Simulation summary

Q: What does r2SCAN ΔSCF on r2SCAN+rVV10 geometries give for a C atom (bonded to H and 2 C; one of 3 alike) of intact adsorbed aniline on bare (100)-oriented silicon surface with asymmetric dimers in a primitive (2×2) pattern (at a coverage of 0.85/nm²) (remark: not checked against measurements; less sure, as electrons probably drifted into a level that the hole pulls down)?
A: The C 1s core-level shift (CLS) vs. C bonded to H and 2 C in gas-phase aniline, averaged over 3 such atoms is -0.30 eV and the final-state (screening) part of the C 1s shift (relative to C bonded to H and 2 C in gaseous aniline, a mean over 3 such atoms) is -1.83 eV.

Q: What does RPBE//rev-vdW-DF2 give for the reaction HCOOH* → CHOH* + O* on Rh(211) precovered with 9.4 CO per nm² (1.07 nm² cell) (remark: the barrier may be too high, as the path starts above the reactants' lowest state; the reactant is unbound in this method, so this means little)?
A: The reaction barrier measured from the adsorbed reactant is 2.75 eV.

Q: What does r2SCAN with HSE06 band edges give for interstitial iron in Al8SbAs7 (space group F-43m, cubic) (ordered alloy, at the chemical-potential limit that minimizes the defect formation energy, μ_Fe = -0.07 eV referenced to the element) (remark: a lower state may be missing; not checked against measurements)?
A: The formation energy (charge +2, Fermi level at VBM) is 1.01 eV, the formation energy (charge +1, Fermi level at VBM) is 1.15 eV, the formation energy (charge 0, Fermi level at VBM) is 2.39 eV, the formation energy (charge -1, Fermi level at VBM) is 4.79 eV, the formation energy (charge -2, Fermi level at VBM) is 6.47 eV and the energy of defect formation with the Fermi level at the gap centre is 1.98 eV.

Task: estimate the ωB97X-D3(BJ) result for the reaction Ir(hfac)(CO)2 + HI → IrI(CO)2 + Hhfac in the gas phase (Hhfac: hexafluoroacetylacetone (enol), hfac: hexafluoroacetylacetonate).
Answer: ΔS_r(T = 298 K, P = 1 bar) 60.4 J/(mol K) and zero-point energy correction to the reaction enthalpy 11.8 kJ mol⁻¹

Task: estimate the PBEsol on HSE06 geometries result for substitutional molybdenum on the aluminum site in aluminium nitride (AlN) (charge -1, spin 2, about C1 symmetry, nucleus: Al with 4 N at 1.86 to 1.91 Å, 3.13 Å from the atom with the most spin) (remark: the sign means little, as η is near 1).
Answer: aluminum-27 nuclear quadrupole coupling eQV_zz/h -3.29 MHz

Task: estimate the ωB97M(2) with measured sublimation enthalpies and rev-vdW-DF2's formation energy of the solid result for the reaction Ru(EtCp)2(g) + Al(CH3)3(g) → RuAl(s) + 14/3 CH3CCH(g) + 11/12 C2H4(g) + 7/6 CH4(g) (remark: the same calculation in ωB97M-V missed its lab check).
Answer: enthalpy of reaction at 298 K 7.50 eV

Q: What does r2SCAN on r2SCAN+rVV10 geometries give for a C atom (bonded to H and 2 C; one of 6 alike) of intact adsorbed MgCp2 on clean anatase TiO2(101) surface (at a coverage of 0.86/nm²) (remark: partly dissociated, with a bond stretched by over 18%)?
A: The Bader atomic charge q(C) in the electronic ground state is -0.09 e, the Bader charge of C with the core hole (hole charge included) is -1.24 e, the increase in the adsorbate's Bader electron population with the core hole (an overestimate of the charge transfer) is 0.23 and the range of initial-state C 1s core-level shifts among like atoms (max − min) is 0.63 eV.

Q: What does DFT-r2SCAN give for a Zn atom (bonded to 4 O; 2.49 Å from the defect) at an O vacancy holding two H (charge +2; as one H on metal and a hydroxyl; the missing O was bonded to 2 In and 2 Zn; nearest metals In at 1.9 Å, Zn at 2.1 Å, Zn at 2.2 Å, Ga at 3.1 Å and In at 3.2 Å) in amorphous In-Ga-Zn oxide (In:Ga:Zn = 1:1:4) (remark: not checked against measurements; a learned potential made the glass; without the cell's charged background, about 0.2 eV higher per unit of positive charge; with the core hole its sign may differ)?
A: The initial-state Zn 1s core-level binding energy shift relative to the Zn average in the defect-free film is 0.39 eV and the initial-state Zn 1s core-level binding energy shift relative to the same atom in the defect-free structure is 0.52 eV.

Q: What does DFT-r2SCAN give for cleavage through a sheet of Au on Ru sites in the (0001) plane of Ru (space group P63/mmc) (3.95 Au per nm² or 1 per 4 primitive cells of the plane, neutral cell, cut between atomic planes 2.13 Å apart) (remark: not checked against measurements)?
A: The change in unrelaxed cleavage energy per Au atom with respect to the pristine crystal is -1.61 eV, the peak tensile stress in unrelaxed cleavage is 34.0 GPa and the relative change in peak traction with respect to the pure crystal is -14.3 %.

Q: What does DFT-HSE06 give for the fluorine-germanium pair (F_O–Ge_La) in hexagonal lanthanum sesquioxide (space group P-3m1, trigonal) (charge +1, spin 1/2, on the O site with 6 La at a mean 2.73 Å, about Cs symmetry, nucleus: F with 5 La at 2.54 to 2.91 Å, part of the defect, 3.3 Å from the atom with the most spin) (remark: this charge is never the stable one; in a test radical the isotropic part was over 25% off the all-electron value)?
A: The a_iso(¹⁹F) is 36.1 MHz and the anisotropic hf coupling A_aniso of ¹⁹F (A∥ = A_iso + 2A_aniso) is 6.49 MHz.

Task: estimate the harmonic transition-state theory on r2SCAN+rVV10//rev-vdW-DF2 result for CCHCHCHC* → CHCHC* + CHC* on the Al/Cu-terminated θ-CuAl2(101) surface (remark: the same calculation in rev-vdW-DF2 missed its lab check on barriers; the barrier may be too low, as DFT didn't follow the whole path).
Answer: log10 of the rate constant of the forward reaction in s⁻¹ at 200 °C 0.5, log10 of the rate constant of the forward reaction in s⁻¹ at 300 °C 2.8, log10 of the rate constant of the forward reaction in s⁻¹ at 400 °C 4.5 and log10 of the reverse rate constant in s⁻¹ at 300 °C, per site at unit coverages 6.0

Task: estimate the HISS result for a Si dangling bond (backed by two Si and one Ge, a centre of the Pb family) near the interface of SiO2 on Si0.5Ge0.5(001) coherently strained to Si (0.9 Å into the Si0.5Ge0.5 from interface 1, total charge 0, reaction: Si• + H2O → Si-OH + H) (remark: one path at one site in one model; the bonds that change differ from those named; the released atom ends up bonded, not free; may include a change elsewhere in the stack; not checked against measurements).
Answer: back-reaction barrier, E_b,rev 1.33 eV